Formula	Case	Method	Remark	Result
O_i in a-Ga-Zn-O (Ga:Zn = 1:5)	where at net charge 0 the defect is a peroxide dumbbell, its two O ends bound to Zn at 2.01/2.05/2.08 Å and 2.00/2.14 Å respectively	DFT (r2SCAN)	a learned potential made the glass; not checked against measurements, and a related check on crystals missed; a single hole may be bound too weakly; one site in one model; a lower form of another sort isn't counted	(0/-1) CTL below the CBM 0.55 eV; (0/-1) CTL above the VBM 0.82 eV
amorphous oxide with a metal composition of In:Ga:Zn = 1:1:4	Zn atom (bonded to 4 O at 1.93 to 2.05 Å), quenched structure 2, no defects	r²SCAN with semicore states	such values missed their lab check; a learned potential made the glass	⁶⁷Zn quadrupole coupling constant (C_Q) -18.3 MHz
O vacancy near the interface of SiO2 on Si0.75Ge0.25(001) strained to Si	0.9 Å into the Si0.75Ge0.25 from interface 1, total charge 0, reaction: Si-Si + HF → Si-F + H-Si	DFT (r2SCAN)	one path at one site in one model; the reactants have a lower arrangement; only H's modes are counted, with one too many at the saddle; not checked against measurements	zero-point vibrational energy (ZPVE) correction to the forward barrier height, with H -0.082 eV; zero-point energy correction to the forward activation energy, with deuterium -0.058 eV; ΔZPE‡_rev (H) -0.007 eV; zero-point correction to the reverse barrier with deuterium -0.005 eV; zero-point energy correction to the reaction energy, with hydrogen -0.075 eV; change in reaction energy due to zero-point energy, deuterated -0.053 eV
Zn_i in amorphous Ti42C17N41	largest-void insertion with ionic relaxation, mean of the per-site values	RPBE on r²SCAN geometries	the same calculation in r2SCAN missed its lab check; a learned potential made the glass; single hops understate the barrier to diffusion	Em of the easiest single hop 0.79 eV; dissolution energy at the saddle point of the lowest-barrier hop, relative to bulk Zn 1.57 eV
PhSH adsorbed on Ru(0001), with a quarter layer of O in hcp hollows (2×2)	coverage 0.99 per nm², reacted: split into C6H5S (on O and Ru) and H (on Ru), 1 S-H bond opened	rev-vdW-DF2	not checked against measurements; other products may be lower	adsorption energy of the reacted state relative to the gas-phase molecule (negative if exothermic) -2.44 eV
V_S near the a-Al2O3/1L-MoS2 interface	1.5 Å into the monolayer MoS2 from interface 1, total charge +1, reaction: H in the S vacancy → the vacancy + H on a nearby anion	HSE06+D3(BJ) + transition-state theory with a kT/h prefactor	one path at one site in one model; an end point may not be fully relaxed; not checked against measurements	log10 of the zero-point-energy-corrected forward reaction frequency in Hz (s⁻¹) at 125 °C -10.1; log10 of the zero-point-energy-corrected forward reaction frequency in Hz (s⁻¹) at 400 °C -0.5
clean Pt(111)	reaction MoO2Cl2 → MoO2Cl* + Cl* at a full inhibitor layer of 3-hexyne (bound by hexyne → C6H9* + ½ H2; 3.0 per nm²), lateral cell area 1.67 nm², under 10 Pa of gas	transition-state theory on optB88-vdW//r²SCAN+rVV10	not checked against measurements; an unconfirmed saddle; with estimated vibrations	Arrhenius Ea of the reaction from the adsorbed state at 400 °C 2.30 eV; log10 of the rate constant from the adsorbed state in s⁻¹ at 400 °C -4.9; log10 kr (reverse reaction, kr in s⁻¹) at 400 °C 10.4; log₁₀ of the forward reaction rate per surface site (s⁻¹) at 400 °C, back reaction ignored -12.1
gas-phase dissociative electron attachment e⁻ + Hdmae → dmae⁻ + H	parent molecule: 2-dimethylaminoethanol, dmae: 2-dimethylaminoethoxyl radical	ωB97M-V//ωB97X-D3(BJ)	not checked against measurements	thermochemical onset at 0 K 2.67 eV